MACE-MPA-0 (machine-learned potential) predicts that PdSiS (space group Pca21) has a shear modulus (Hill average) of 28.75 GPa, a Young's modulus (Hill average) of 77.25 GPa, a Poisson's ratio (Hill average) of 0.344, a longitudinal speed of sound in a polycrystal of 4.692 km/s, a transverse speed of sound in a polycrystal of 2.290 km/s and an elastic Debye temperature of 298.9 K.
PET-OMat-S (machine-learned potential) predicts that In₅P₃As₂ (space group C2) has a shear modulus (Hill average) of 29.61 GPa, a Young's modulus (Hill average) of 74.99 GPa, a Poisson's ratio (Hill average) of 0.266, a Vickers hardness (empirical estimate) of 4.471 GPa, a longitudinal speed of sound in a polycrystal of 4.355 km/s and a transverse speed of sound in a polycrystal of 2.458 km/s.
MACE-MPA-0 (machine-learned potential) predicts that YSi₃ (space group I4/mmm) has a shear modulus (Hill average) of 48.47 GPa, a Young's modulus (Hill average) of 124.3 GPa, an elastic constant C11 of 152.3 GPa, an elastic constant C12 of 60.64 GPa, an elastic constant C13 of 63.83 GPa and an elastic constant C33 of 176.4 GPa.
PET-OMat-S (machine-learned potential) gives alpha-cristobalite GeO₂ (space group P4₁2₁2) a shear modulus (Hill average) of 23.81 GPa, a Young's modulus (Hill average) of 50.22 GPa, an elastic constant C11 of 43.73 GPa, an elastic constant C12 of 6.40 GPa, an elastic constant C13 of 8.56 GPa and an elastic constant C33 of 35.14 GPa. In experiments on GeO2 (amorphous, vitreous), the shear modulus is 18.1 GPa (298 K) and the Young's modulus is 43.3 GPa (298 K).